DFT results

- CoPtSi₂ (space group Pmc2₁, #26), -2.4% uniaxial strain along [100]: DFT (PBEsol) density of states within about 0.2 eV of the Fermi level 0.274 states/eV per atom
- B₂Ga₂N₃Sb (space group Amm2, #38): DFT (PBE) (remark: doubtful) density of states within about 0.2 eV of the Fermi level 0.078 states/eV per atom
- C₃GePb₄ (space group P4̄3m, #215): r2SCAN+rVV10 density of states within about 0.2 eV of the Fermi level 0.162 states/eV per atom
- tetragonal WSi2 (space group I4/mmm), -0.75% uniaxial strain along [100]: optB88-vdW density of states within about 0.2 eV of the Fermi level 0.094 states/eV per atom, energy relative to the unstrained cell 0.878 meV/atom, uniaxial stress, positive in tension -2.789 GPa
- Ag₂AlCu (space group P4/mmm, #123), at 16 GPa: DFT (PBE) density of states within about 0.2 eV of the Fermi level 0.272 states/eV per atom
- PtPd2NiGe4 (space group Pm), +1% biaxial strain in the (001) plane: AM05 density of states within about 0.2 eV of the Fermi level 0.310 states/eV per atom
- TaWC2 (space group R-3m), -4.5% biaxial strain in the (10-10) plane: DFT (PBE) density of states within about 0.2 eV of the Fermi level 0.392 states/eV per atom, mean Fermi velocity 6.955 10⁵ m/s, energy relative to the unstrained cell 94.60 meV/atom, mean in-plane stress, positive in tension -32.08 GPa
- Fe₂LaSi₂ (space group I4/mmm, #139), on the lattice of LaRu2Si2: WC density of states within about 0.2 eV of the Fermi level 0.657 states/eV per atom
- NiPtV (space group C2/c, #15), -1.2% biaxial strain in the (001) plane: DFT (PBE) density of states within about 0.2 eV of the Fermi level 0.767 states/eV per atom
- Pd₃Si₃TaTi₂ (space group Amm2, #38), +3% shear strain between [010] and [100]: DFT-LDA density of states within about 0.2 eV of the Fermi level 0.502 states/eV per atom
- PbScY (space group I4/mmm, #139): DFT-LDA density of states within about 0.2 eV of the Fermi level 1.321 states/eV per atom
- Al₃Cu₃MoW (space group Pmm2, #25), -0.8% uniaxial strain along [100]: DFT-LDA density of states within about 0.2 eV of the Fermi level 0.522 states/eV per atom
- AgIn (space group P4/mmm, #123), +2.4% biaxial strain in the (001) plane: PW91 density of states within about 0.2 eV of the Fermi level 0.349 states/eV per atom, mean Fermi velocity 11.51 10⁵ m/s
- Co₂PdPt (space group Cmmm, #65), -2% uniaxial strain along [001]: DFT (PBE) density of states within about 0.2 eV of the Fermi level 1.139 states/eV per atom, mean Fermi velocity 3.277 10⁵ m/s, spin polarisation near the Fermi level -68.25 %, largest spin moment on one atom 1.899 μB, uniaxial stress, positive in tension -6.792 GPa
- C₂Ge₅Sn (space group P3m1, #156): GFN1-xTB (tight binding) density of states within about 0.2 eV of the Fermi level 0.492 states/eV per atom
- Cu₆GaPb (space group Pmm2, #25), -3% uniaxial strain along [100], other dimensions held: PW91 density of states within about 0.2 eV of the Fermi level 0.283 states/eV per atom
- Co₃PdSi₄ (space group R3, #146): DFT (PBE) density of states within about 0.2 eV of the Fermi level 0.425 states/eV per atom
- Co₂FeMnNi₄ (space group C2/m, #12), -3.6% uniaxial strain along [001], other dimensions held: DFT (PBEsol) density of states within about 0.2 eV of the Fermi level 1.066 states/eV per atom, spin polarisation near the Fermi level -5.11 %, largest spin moment on one atom 2.696 μB, energy relative to the unstrained cell 17.77 meV/atom, uniaxial stress, positive in tension -16.11 GPa
- CCr₂NNb₂ (space group P4mm, #99): SCAN density of states within about 0.2 eV of the Fermi level 0.401 states/eV per atom
- bcc Cr, at 3 GPa: DFT (PBEsol) density of states within about 0.2 eV of the Fermi level 0.681 states/eV per atom, mean Fermi velocity 5.438 10⁵ m/s, Drude plasma energy (mean over directions) 7.372 eV, resistivity times mean free path, ρλ (mean over directions) 5.700 10⁻¹⁶ Ω m²
- HfSe₄Sn (space group P4/mmm, #123), at 2 GPa: DFT-LDA density of states within about 0.2 eV of the Fermi level 0.578 states/eV per atom
- Pt2Ni2GeSi3 (space group Pm): rSCAN density of states within about 0.2 eV of the Fermi level 0.234 states/eV per atom
- L21 GaNi₂Ti: LAK density of states within about 0.2 eV of the Fermi level 0.801 states/eV per atom, mean Fermi velocity 2.956 10⁵ m/s
- MoReSe3Te (space group P3m1), at 6 GPa: DFT-LDA density of states within about 0.2 eV of the Fermi level 0.584 states/eV per atom, largest spin moment on one atom 0.000 μB